Task: estimate the RPBE on r2SCAN geometries result for the recoil ejection of O from the surface of uncovered (-111) face of HfO<sub>2</sub> in the monoclinic phase (kick 50° from the outward normal at a random open azimuth to the outermost O, which has 2 O-Hf bonds to the surface, 1.31 nm² cell at 0 K) (remark: not checked against measurements).
Answer: unrelaxed binding energy of O (cost of removal as a neutral atom, all atoms fixed) 9.26 eV